| Compound | Symmetry | Method | Remark | Result |
|---|---|---|---|---|
| PbCH5SBr3 | Pm | r2SCAN shifted to the HSE06 gap with spin–orbit coupling | - | refractive index (589 nm, 21° from c) 2.31; n (E ∥ b, λ = 589 nm) 2.48; RI at 589 nm (vibration direction 16° from a) 2.48 |
| Zr2ZnAl | P4/mmm | r2SCAN | - | Zr 4d PDOS per atom integrated over occupied states 3.3; band center ε_4d − E_F of occupied Zr states -1.71 eV; Zn 3d PDOS per atom integrated over occupied states 9.9; band center ε_3d − E_F of occupied Zn states -7.21 eV; Al 3p PDOS per atom integrated over occupied states 2.5; band center ε_3p − E_F of occupied Al states -2.48 eV |
| Nd3CuSiS7 | P63 | r2SCAN | - | hole effective mass in the ab plane 1.6 m_0; m*_h,∥c 6.1 m_0 |
| CsZnI3 | Cmc21 | r2SCAN+rVV10 | - | volume 42 Å^3/atom |
| Pd3Cu2Au4 | C2/m | r2SCAN | metallic, and in good metals electrons carry most of the heat | bulk-to-shear modulus ratio 3.88; compressional wave velocity 3.87 km/s; shear-wave speed c_s 1.69 km/s; average sound speed v_avg 1.91 km/s; Debye temperature θ_D 229 K; amorphous limit of the lattice thermal conductivity 0.65 W/m·K |
| Li4Tm3ScSe8 | R-3m | r2SCAN | - | distance to the convex hull 4 meV atom⁻¹; mass per unit volume 5.72 g/cm³ |
| NbNi2Te2Se | P21/m | r2SCAN+rVV10 | - | electronic DOS at the Fermi energy 0.42 per eV per atom |
| Cu2Mg3(PO4)3 | C2/c | r2SCAN+U | - | volume 11 Å^3/atom |
| LaAg2Zn4 | I4/mmm | r2SCAN | - | CIE 1976 lightness 85; a* (CIELAB colour) -2; CIELAB b* -2; chroma (C*_ab) 3 |
| Lu2SeS2 | Immm | r2SCAN+rVV10 shifted to the HSE06 gap | - | direct optical absorption onset E_onset at 1 μm⁻¹ 3.24 eV; calculated absorption threshold measured from the band-gap energy 0.65 eV; direct optical absorption onset E_onset at 10 μm⁻¹ 3.61 eV; coefficient of direct absorption for 589 nm light 0.00 per μm; limiting efficiency of a 0.5-micrometre-thick solar cell based on the direct absorption spectrum 2.0 % |
| alpha-NaVO3 | C2/c | r2SCAN | - | elastic constant C46 -3.5 GPa |
| La2Al | Pnma | r2SCAN | - | absorption cross section per particle volume (C_abs/V) for a small sphere immersed in water, 400 to 700 nm 14 μm²/μm³; absorption cross section per particle volume (C_abs/V) for a small sphere immersed in water, 700 to 1350 nm 4.0 μm²/μm³ |